Simulation summary

Hf2PdSb3 [P-4m2, #115], Si at infinite dilution
functional: r2SCAN
remark: it replaces Pd; with a chemical potential of -1.09 eV for the replaced atom
solution energy referenced to the solute's elemental chemical potential: -1.24 eV

CaRuO3 [Pnma], dilute Al solute
functional: r2SCAN
remark: it replaces Ru; with a chemical potential of -1.4 eV for the replaced atom
solution energy referenced to the solute's elemental chemical potential: -6.76 eV

α-Hf, Sc at infinite dilution
functional: r2SCAN
remark: it replaces Hf
solution energy referenced to the solute's elemental chemical potential: -0.05 eV
solution enthalpy at the solid solubility limit: 0.01 eV
solute relaxation volume: 0.8 Å³ per solute atom

hexagonal GeMn3, Ru at infinite dilution
functional: r2SCAN
remark: it replaces Mn; with a chemical potential of -0.05 eV for the replaced atom
solution energy referenced to the solute's elemental chemical potential: -0.52 eV

Cu4Sn2Sr [I4/mcm, #140], Al at infinite dilution
functional: r2SCAN
remark: it replaces Sn; with a chemical potential of -0.28 eV for the replaced atom
solution energy referenced to the solute's elemental chemical potential: -0.37 eV

Ti3TaN4 [Pm-3m], dilute Si solute
functional: r2SCAN
remark: it replaces Ta; with a chemical potential of -1.56 eV for the replaced atom
solution energy referenced to the solute's elemental chemical potential: 0.87 eV

ordered TiGe0.25Si1.75 [I2_12_12_1, #24], Ga at infinite dilution
functional: r2SCAN
remark: it replaces Ge; with a chemical potential of 0.0 eV for the replaced atom
solution energy referenced to the solute's elemental chemical potential: 0.15 eV

α-Si4Zr5, As at infinite dilution
functional: r2SCAN
remark: it replaces Si; with a chemical potential of -1.24 eV for the replaced atom
solution energy referenced to the solute's elemental chemical potential: -1.91 eV

Bi2Ti [Fddd, #70], Al at infinite dilution
functional: r2SCAN
remark: it replaces Bi; with a chemical potential of 0.0 eV for the replaced atom
solution energy referenced to the solute's elemental chemical potential: 0.20 eV

ordered TiGe0.5Si1.5 [C222_1, #20], Fe at infinite dilution
functional: r2SCAN
remark: it replaces Ti; with a chemical potential of -1.54 eV for the replaced atom
solution energy referenced to the solute's elemental chemical potential: 0.57 eV

N2SiTi3 [P6_3/mmc, #194], Co at infinite dilution
functional: r2SCAN
remark: it replaces Si; with a chemical potential of -0.39 eV for the replaced atom
solution energy referenced to the solute's elemental chemical potential: -0.01 eV

HfMnSb2 [P-3m1, #164], Cu at infinite dilution
functional: r2SCAN
remark: it replaces Mn; with a chemical potential of -0.35 eV for the replaced atom
solution energy referenced to the solute's elemental chemical potential: 0.46 eV

Cu4MgY [F-43m, #216], Sn at infinite dilution
functional: r2SCAN
remark: it replaces Mg; with a chemical potential of -0.33 eV for the replaced atom
solution energy referenced to the solute's elemental chemical potential: -0.73 eV

hexagonal Sb2Te [P-3m1], dilute Mo solute
functional: r2SCAN+rVV10
remark: it replaces Sb; with a chemical potential of 0.0 eV for the replaced atom
solution energy referenced to the solute's elemental chemical potential: 0.42 eV

L12 Ni3Pt [Pm-3m], dilute S solute
functional: r2SCAN
remark: it replaces Pt; with a chemical potential of -0.36 eV for the replaced atom
solution energy referenced to the solute's elemental chemical potential: 0.43 eV

Zr4BN3 [Pm-3m], dilute Cu solute
functional: r2SCAN
remark: it replaces B; with a chemical potential of -1.42 eV for the replaced atom
solution energy referenced to the solute's elemental chemical potential: 1.49 eV

CaIr3Si7 [R-3c, #167], P at infinite dilution
functional: r2SCAN
remark: it replaces Si; with a chemical potential of -0.13 eV for the replaced atom
solution energy referenced to the solute's elemental chemical potential: -0.15 eV

CGaTi2 MAX phase, dilute O_C center
functional: r2SCAN
remark: with a chemical potential of -1.93 eV for the replaced atom
solution energy referenced to the solute's elemental chemical potential: -5.57 eV

W [Im-3m], dilute Hf solute
functional: r2SCAN
remark: it replaces W
solution energy referenced to the solute's elemental chemical potential: -0.13 eV
solution enthalpy at the solid solubility limit: 0.37 eV
solute relaxation volume: 3.5 Å³ per solute atom
strongest solute–vacancy binding energy among neighboring sites: 0.14 eV

Ni2Zn20Zr [Fd-3m, #227], La at infinite dilution
functional: r2SCAN
remark: it replaces Zr; with a chemical potential of -2.37 eV for the replaced atom
solution energy referenced to the solute's elemental chemical potential: -1.47 eV

N2ScZr [P4/mmm, #123], dilute O_N center
functional: r2SCAN
remark: with a chemical potential of -3.82 eV for the replaced atom
solution energy referenced to the solute's elemental chemical potential: -5.77 eV

AlB2-type TaB2 [P6/mmm], dilute Rh solute
functional: r2SCAN
remark: it replaces B; with a chemical potential of -0.46 eV for the replaced atom
solution energy referenced to the solute's elemental chemical potential: 0.69 eV

In3Rh2Ti3 [P-62m, #189], Al at infinite dilution
functional: r2SCAN
remark: it replaces In; with a chemical potential of -0.27 eV for the replaced atom
solution energy referenced to the solute's elemental chemical potential: -0.54 eV

Al3C5Zr3 [P6_3/mmc, #194], dilute O_C center
functional: r2SCAN
remark: with a chemical potential of -0.48 eV for the replaced atom
solution energy referenced to the solute's elemental chemical potential: -4.20 eV